With r²SCAN+rVV10, we obtain for CsSmGeSe₄ (P2₁2₁2₁) an elastic constant (C11) of 45.3 GPa, an elastic constant (C12) of 14.3 GPa, an elastic constant (C13) of 8.8 GPa, an elastic constant (C22) of 62.7 GPa, an elastic constant (C23) of 9.2 GPa and an elastic constant (C33) of 41.4 GPa. With r2SCAN meta-GGA, we obtain for Ca2YZn3 (Cmmm) an elastic constant (C11) of 91.7 GPa, an elastic constant (C12) of 11.9 GPa, an elastic constant (C13) of 29.5 GPa, an elastic constant (C22) of 91.5 GPa, an elastic constant (C23) of 28.5 GPa and an elastic constant (C33) of 77.5 GPa. With r²SCAN+U, we obtain for NiPt₂O₂(AsO₄) (C2/c) an elastic constant (C11) of 336 GPa, an elastic constant (C12) of 77.4 GPa, an elastic constant (C13) of 83.5 GPa, an elastic constant (C22) of 280 GPa, an elastic constant (C23) of 131 GPa and an elastic constant (C33) of 297 GPa. With r2SCAN meta-GGA, we obtain for Sc₄HfAl₂ (R3̄m) an elastic constant (C11) of 131 GPa, an elastic constant (C12) of 69.8 GPa, an elastic constant (C13) of 32.1 GPa, an elastic constant (C33) of 122 GPa, an elastic constant (C44) of 50.4 GPa and an elastic constant (C14) of 18.8 GPa. Calculations on ScZrCo (Cm) with r2SCAN meta-GGA yield an elastic constant (C44) of 41.9 GPa, an elastic constant (C55) of 49.8 GPa, an elastic constant (C66) of 42.8 GPa, an elastic constant (C15) of 0.7 GPa, an elastic constant (C25) of -1.9 GPa and an elastic constant (C35) of 6.4 GPa. With r2SCAN meta-GGA, we obtain for Ti₅Ta₂Al₂ (C2/m) an elastic constant (C46) of 2.1 GPa. With r2SCAN meta-GGA, we obtain for Sr₂Au₄Zn₃In (P4̄m2) an elastic constant (C11) of 93.6 GPa, an elastic constant (C12) of 50.2 GPa, an elastic constant (C13) of 69.7 GPa, an elastic constant (C33) of 86.2 GPa, an elastic constant (C44) of 20.6 GPa and an elastic constant (C66) of 10.8 GPa. With r2SCAN meta-GGA, we obtain for La3MnAl3Sn2 (P-62m) an elastic constant (C11) of 94.7 GPa, an elastic constant (C12) of 37.9 GPa, an elastic constant (C13) of 48.0 GPa, an elastic constant (C33) of 128 GPa and an elastic constant (C44) of 66.5 GPa. With r²SCAN+rVV10, we obtain for MgHgSe₂ (Cm) an elastic constant (C46) of 5.3 GPa. Calculations on olivine-type CaMnSiO₄ with r²SCAN+U yield an elastic constant (C11) of 142 GPa, an elastic constant (C12) of 81.1 GPa, an elastic constant (C13) of 71.4 GPa, an elastic constant (C22) of 177 GPa, an elastic constant (C23) of 85.7 GPa and an elastic constant (C33) of 207 GPa. Calculations on Zn₃Ta₁₄S₂₄ (P1) with r2SCAN meta-GGA yield an elastic constant (C45) of -0.7 GPa, an elastic constant (C46) of 0.3 GPa and an elastic constant (C56) of 3.0 GPa. Calculations on PtRhF₆ (P1̄) with r2SCAN meta-GGA yield an elastic constant (C45) of -2.2 GPa, an elastic constant (C46) of 5.9 GPa and an elastic constant (C56) of 22.1 GPa. Calculations on EuZn₁₁ (I4₁/amd) with r2SCAN meta-GGA yield an elastic constant (C11) of 169 GPa, an elastic constant (C12) of 43.6 GPa, an elastic constant (C13) of 43.9 GPa, an elastic constant (C33) of 174 GPa, an elastic constant (C44) of 60.8 GPa and an elastic constant (C66) of 53.3 GPa. Calculations on Ca₂Mg₁₂In₇ (P3̄) with r2SCAN meta-GGA yield an elastic constant (C11) of 84.6 GPa, an elastic constant (C12) of 26.3 GPa, an elastic constant (C13) of 33.1 GPa, an elastic constant (C33) of 41.5 GPa, an elastic constant (C44) of 25.6 GPa and an elastic constant (C14) of -2.0 GPa. Calculations on Y(ClO₄)₃ (P6₃/m) with r2SCAN meta-GGA yield an elastic constant (C11) of 43.0 GPa, an elastic constant (C12) of 20.6 GPa, an elastic constant (C13) of 33.3 GPa, an elastic constant (C33) of 90.2 GPa and an elastic constant (C44) of 16.3 GPa. Calculations on MgNiGa₄ (Cmcm) with r2SCAN meta-GGA yield an elastic constant (C11) of 130 GPa, an elastic constant (C12) of 44.2 GPa, an elastic constant (C13) of 75.0 GPa, an elastic constant (C22) of 173 GPa, an elastic constant (C23) of 70.0 GPa and an elastic constant (C33) of 103 GPa. With r²SCAN+rVV10, we obtain for SrAg₂SiTe₄ (I222) an elastic constant (C11) of 83.3 GPa, an elastic constant (C12) of 35.2 GPa, an elastic constant (C13) of 27.7 GPa, an elastic constant (C22) of 36.1 GPa, an elastic constant (C23) of 23.8 GPa and an elastic constant (C33) of 40.5 GPa. With r²SCAN+rVV10, we obtain for C₂H₃N₃O₄SZn (P1̄) an elastic constant (C44) of 14.4 GPa, an elastic constant (C55) of 19.5 GPa, an elastic constant (C66) of 24.0 GPa, an elastic constant (C14) of 4.4 GPa, an elastic constant (C15) of 3.6 GPa and an elastic constant (C16) of 12.1 GPa. Calculations on La₂Pt₂In (Cmmm) with r2SCAN meta-GGA yield an elastic constant (C44) of 22.3 GPa, an elastic constant (C55) of 43.3 GPa and an elastic constant (C66) of 38.0 GPa. With r2SCAN meta-GGA, we obtain for Y₂Pt₆B (Fm3̄m) (remark: elastically unstable) an elastic constant (C11) of 244 GPa, an elastic constant (C12) of 160 GPa and an elastic constant (C44) of -34.1 GPa. Calculations on Sc₄CN (P2/m) with r2SCAN meta-GGA yield an elastic constant (C46) of -10.5 GPa. Calculations on MgMnInO4 (P4122) with r²SCAN+U yield an elastic constant (C11) of 277 GPa, an elastic constant (C12) of 69.5 GPa, an elastic constant (C13) of 129 GPa, an elastic constant (C33) of 195 GPa, an elastic constant (C44) of 81.2 GPa and an elastic constant (C66) of 23.9 GPa. With r2SCAN meta-GGA, we obtain for MnGa2TeS3 (P1) an elastic constant (C44) of 33.7 GPa, an elastic constant (C55) of 33.5 GPa, an elastic constant (C66) of 28.5 GPa, an elastic constant (C14) of 2.6 GPa, an elastic constant (C15) of -5.6 GPa and an elastic constant (C16) of 4.9 GPa. Calculations on RuAsSe (P21) with r2SCAN meta-GGA yield an elastic constant (C11) of 281 GPa, an elastic constant (C12) of 68.4 GPa, an elastic constant (C13) of 74.4 GPa, an elastic constant (C22) of 341 GPa, an elastic constant (C23) of 64.9 GPa and an elastic constant (C33) of 289 GPa.